RPBE//r2SCAN+rVV10 gives the reaction Sr* + PEt3(g) → Sr(PEt3)* at a top Sr atom (originally bonded to 7 F) on SrF2(111) (1.29 nm² cell) (remark: not checked against measurements) a reaction energy of the ligand's uptake of 0.12 eV.
optB88-vdW//rev-vdW-DF2 predicts that the cyclo[C(CH$_{3}$)CH(O)CHCCH] surface species on iridium (100) (remark: the same calculation in rev-vdW-DF2 missed its lab check) has a formation energy (against CH4(g), H2O(g) and H2(g)) of 5.37 eV.
ωB97M-V/SMD//B3LYP-D4 with no outer waters predicts that the aqueous conversion of [Sr(C3H2O4)(H2O)7] (square antiprismatic, singlet, ligand bound by 1 carboxyl O) to [Sr(C3H2O4)(H2O)6] (capped trigonal prismatic, singlet, ligand bound by 1 carboxyl O) (balanced by liquid water; ligand, in any protonation state: malonate) (remark: not checked against measurements) has a standard Gibbs energy change at 25 °C of 4.6 kJ/mol.
B3LYP-D4/C-PCM gives the HF-induced splitting of the Si–N bond in a water-solvated silicon nitride cluster (SiF$_{3}$-NHSiH$_{3}$) (4 additional explicit H₂O, etchant at 1 mol L⁻¹, associative reaction path) (remark: this method missed its lab check; ωB97M-V's Si-N barriers are far below those from measured etch rates) a Gibbs energy rise at 25 °C (between the two points that set ωB97M-V's barrier) of 44.3 kJ/mol.
r2SCAN+rVV10 gives the reaction HCl(g) → HCl(surface, split or whole) on GaN(10-10), with one NH2 on each top Ga and one H on each top N, after adsorbing 8.1 HCl per nm² (0.99 nm² cell) (remark: not checked against measurements) a mean reaction energy (from zero up to this coverage) of -1.48 eV and a mean reaction energy (from 6.1 per nm² up to this coverage) of -1.35 eV.
LDA predicts that a (001) superlattice of anatase TiO2 and SiO2 (2 and 1 cation planes in turn, stress-free, space group C2/c, the ideal anatase cell's axes a ≤ b, single domain at 0 K and fixed strain) (remark: the same calculation in r2SCAN+rVV10 missed its lab check) has a mean static permittivity of 16.1, a static permittivity normal to the layers of 12.8, a static permittivity along a of 17.7, a static permittivity along b of 17.7 and a static permittivity along c of 12.9.
rev-vdW-DF2 predicts that the reaction Ru(Me-amd)2(CO)2* → Ru(CH3NC(CH3)NCH2)(Me-amd)(CO)2* + H* on Al-terminated RuAl(100) precovered with 1.9 Me-amd per nm² (1.61 nm² cell, Me-amd: N,N'-dimethylacetamidinate) (remark: this method missed its lab check on clean surfaces' barriers; it binds differently on the clean surface) has an energy of the transition state less that on the clean surface, both relative to the gas of -0.01 eV.
HISS predicts that Sb on Hf's site in HfZrO4 (Pc) (net spin 1 μB at charge -2 and 0 μB at charge -3, in a metastable form at charge -3) (remark: one charge is never the lowest (negative U); the same atoms are lower as another defect; such barriers missed their lab check, and real ones can be far lower) has a classical capture barrier from the configuration-coordinate curves (electron capture at charge -2) of 0.15 eV.
B2GP-PLYP-D3(BJ)//ωB97X-D3(BJ) gives the gas-phase dissociative electron attachment e⁻ + Mo(acac)3 → Mo(acac)2 + acac⁻ (acac: acetylacetonato) (remark: not checked against measurements) a thermochemical threshold energy at 0 K of 1.43 eV.
RPBE-D3//r2SCAN+rVV10 predicts that the H$_{2}$Se/monoclinic HfO$_{2}$($\bar{1}$11) adsorption system, bare surface (coverage 0.76 per nm², reacted: split into SeH (on Hf) and H (on O), 1 Se-H bond opened) (remark: not checked against measurements; other products may be lower) has a reactive adsorption energy from the gas (negative if exothermic) of -1.54 eV.
HISS predicts that an O dangling bond (backed by two Al) with Cl in place of the O near the interface of amorphous Al2O3 on monolayer MoS2 (d$_{int}$ = 2.0 Å (in a-Al$_{2}$O$_{3}$, from interface #2)) (remark: one site in one model; not checked against measurements) has a passivation reaction energy (negative if exothermic) exchanging atoms with Cl2 molecules and O2 molecules (Fermi level at mid-gap of monolayer MoS2) of -0.47 eV.
HSE06 on r2SCAN geometries gives an O atom (bonded to 5 Zn at 1.99 to 2.21 Å) in amorphous In-Zn oxide (In:Zn = 1:5) (defect-free, quenched sample 4) (remark: such values missed their lab check; a learned potential made the glass) a quadrupole coupling C_Q of ¹⁷O of 1.79 MHz.
rev-vdW-DF2//r2SCAN+rVV10 gives the reaction Ga(C2H5)3(g) + NH2* → NH(Ga(C2H5)2)* + C2H6(g) (exchange with a surface group; the two bonds swap partners) at a surface In atom on (0001) surface of InN, hydrogen-terminated away from the reaction site (θ_H = 0.75 ML, neighbouring In site occupied by H, cell area 1.30 nm²) (remark: not checked against measurements; a higher saddle may lie on the way; a lower path may exist; the saddle covers only a later part of the step; the saddle covers only part of the step; the surface rearranged as it relaxed) a reverse barrier (from the adsorbed products) of 0.74 eV.
r2SCAN-D4//ωB97X-D3(BJ) predicts that the gas-phase ion-pair formation e⁻ + CoCp(CO)(NMe3) → CoCp(CO)⁻ + NMe3⁺ + e⁻ (remark: not checked against measurements; a ground state's spin is unsure) has a thermochemical threshold energy at 0 K of 7.04 eV.
LAK on r2SCAN geometries predicts that Cl-doped cubic ZnS (F-43m) with 6.25% of the S sites substituted (1.6×10²¹ cm⁻³) (periodic dopants in charge state q = 0, undoped lattice parameters from r2SCAN, w/o SOC) (remark: the same calculation in HSE06 missed its lab check) has a rise of the absorption edge (undoped host with as many electrons in rigid bands) of 1.226 eV, an optical effective mass (undoped host with as many electrons in rigid bands) of 0.516 m_e and a unscreened plasma energy (undoped host with as many electrons in rigid bands) of 2.07 eV.
RPBE gives diffusion of the Re$_{\mathrm{Ta}}$-v$_{\mathrm{Ta}}$ complex in tantalum (Im$\bar{3}$m) (path: the lowest for long-range travel) (remark: the same calculation in PBEsol missed its lab check) an isotropic principal value of the saddle's elastic dipole less the ground state's orientation average (positive if it expands the crystal) of 1.6 eV.